{"formula": "initially bare TiN(100), after 5.6 exchanges per nm² of N for O", "case": "one impact of a neutral 25 eV Ar atom, incident along the normal, aimed at a point 0.1 Å from the highest Ti atom, on a line that passes 0.10 Å from Ti 0.2 Å below the top and 1.94 Å from N at the top, slab at 0 K, at the moment of the greatest force on the projectile", "xc": "PBEsol on r²SCAN geometries", "remark": "not checked against measurements; one trajectory, not a mean", "relative potential energy (reference: substrate at rest, projectile far from the surface) [eV]": 14.67}
{"formula": "α-quartz SiO2(0001) hydroxylated with 9.7 geminal silanols per nm²", "case": "one impact of a neutral 50 eV Ar atom, incident along the normal, aimed at a point 0.1 Å from the highest Si atom, on a line that passes 1.36 Å from O at the top and 1.42 Å from O 0.2 Å below the top, slab at 0 K, at the moment of the greatest force on the projectile", "xc": "r²SCAN+rVV10 on r²SCAN geometries", "remark": "not checked against measurements; one trajectory, not a mean", "relative potential energy (reference: substrate at rest, projectile far from the surface) [eV]": 22.74}
{"formula": "Cl-covered Si(111) with one Cl adsorbed on each first-layer Si atom", "case": "one impact of a neutral 25 eV Ar atom, normal incidence aimed 1.72 Å from Cl and 1.72 Å from Si, the first 2.1 Å above the top and the second at the top, slab at 0 K, at F_max on the projectile", "xc": "r²SCAN+rVV10 on r²SCAN geometries", "remark": "not checked against measurements; one trajectory, not a mean", "relative potential energy (reference: substrate at rest, projectile far from the surface) [eV]": 12.92}
{"formula": "bare Mo(110)", "case": "one impact of a neutral 25 eV He atom, incident along the normal, aimed at a point 0.1 Å from the highest Mo atom, on a line that passes 0.10 Å from Mo at the top and 1.47 Å from Mo 2.1 Å below the top, slab at 0 K, at the moment of the greatest force on the projectile", "xc": "r²SCAN+rVV10 on r²SCAN geometries", "remark": "not checked against measurements; one trajectory, not a mean", "relative potential energy (reference: substrate at rest, projectile far from the surface) [eV]": 23.84}
{"formula": "free monolayer of h-BN", "case": "one impact of a neutral 5 eV H atom, incident along the normal, on a line that passes 0.71 Å from B at the top and 0.73 Å from N at the top, slab at 0 K, at the moment of the greatest force on the projectile", "xc": "r²SCAN+rVV10 on r²SCAN geometries", "remark": "not checked against measurements; one trajectory, not a mean", "relative potential energy (reference: substrate at rest, projectile far from the surface) [eV]": 4.51}
{"formula": "monolayer of MoS2", "case": "one impact of a neutral 25 eV Cl atom, incident along the normal, on a line that passes 1.44 Å from S at the top and 1.89 Å from S at the top, slab at 0 K, at the moment of the greatest force on the projectile", "xc": "r2SCAN meta-GGA", "remark": "not checked against measurements; one trajectory, not a mean", "relative potential energy (reference: substrate at rest, projectile far from the surface) [eV]": 9.84}
{"formula": "Ge(100)-(2×1):Cl with one Cl per dimer Ge atom", "case": "one impact of a neutral 25 eV Ar atom, incident normally, aim point 0.1 Å from the uppermost atom, Cl, path passing Cl 2.0 Å above the top at 0.10 Å and Ge at the top at 0.69 Å, slab at 0 K, at the instant the projectile feels the largest force", "xc": "r²SCAN+rVV10 on r²SCAN geometries", "remark": "not checked against measurements; one trajectory, not a mean", "relative potential energy (reference: substrate at rest, projectile far from the surface) [eV]": 14.04}
{"formula": "H/Si0.5Ge0.5(100)-(2×1) at a coverage of 1 H per dimer atom", "case": "one impact of a neutral 25 eV Ar atom, normal incidence aimed 0.67 Å from H and 1.18 Å from Ge, the first 1.4 Å above the top and the second at the top, slab at 0 K, at F_max on the projectile", "xc": "RPBE on r²SCAN geometries", "remark": "not checked against measurements; one trajectory, not a mean", "relative potential energy (reference: substrate at rest, projectile far from the surface) [eV]": 9.88}
{"formula": "amorphous Si3N4 bearing fluorine and NH in a rearranged geometry", "case": "one impact of a neutral 35 eV Ar atom, normal incidence aimed 1.77 Å from H and 1.30 Å from N, the first 0.7 Å above the top and the second at the top, slab at 0 K, at F_max on the projectile", "xc": "r²SCAN+rVV10 on r²SCAN geometries", "remark": "not checked against measurements; one trajectory, not a mean; a learned potential made the glass", "relative potential energy (reference: substrate at rest, projectile far from the surface) [eV]": 15.74}
{"formula": "bare monoclinic ZrO2(-111)", "case": "one impact of a neutral 25 eV Ar atom, incident along the normal, aimed at a point 0.1 Å from the highest Zr atom, on a line that passes 1.71 Å from O at the top and 0.10 Å from Zr 0.9 Å below the top, slab at 0 K, at the moment of the greatest force on the projectile", "xc": "PBEsol on r²SCAN geometries", "remark": "not checked against measurements; one trajectory, not a mean", "relative potential energy (reference: substrate at rest, projectile far from the surface) [eV]": 17.28}
{"formula": "bare MgO(100)", "case": "one impact of a neutral 25 eV Ar atom, incident along the normal, aimed at a point 0.1 Å from the highest atom, which is O, on a line that passes 0.09 Å from O at the top and 0.10 Å from Mg 2.1 Å below the top, slab at 0 K, at the moment of the greatest force on the projectile", "xc": "RPBE on r²SCAN geometries", "remark": "not checked against measurements; one trajectory, not a mean", "relative potential energy (reference: substrate at rest, projectile far from the surface) [eV]": 9.63}
{"formula": "clean Pt(111)", "case": "one impact of a neutral 4 eV Xe atom, target at 0 K, bombarded at 45° to the normal, line of incidence 1.61 and 0.84 Å from two Pt atoms in the top surface plane, when the incident particle experiences the largest force", "xc": "PBEsol on r²SCAN geometries", "remark": "not checked against measurements; one trajectory, not a mean", "relative potential energy (reference: substrate at rest, projectile far from the surface) [eV]": 1.02}
{"formula": "adsorbate-free monoclinic HfO2(-111)", "case": "one impact of a neutral 50 eV Xe atom, impacting along the normal, in-plane distances 0.80 Å from O (1.2 Å below the top) and 1.59 Å from Hf (1.2 Å below the top), at 0 K, when the force on the projectile peaks", "xc": "r2SCAN meta-GGA", "remark": "not checked against measurements; one trajectory, not a mean", "relative potential energy (reference: substrate at rest, projectile far from the surface) [eV]": 19.58}